r2SCAN predicts that the (001) surface of alpha-strontium metatantalate (remark: perhaps lowered by a distortion) has a surface energy σ of 1.0 J m-2.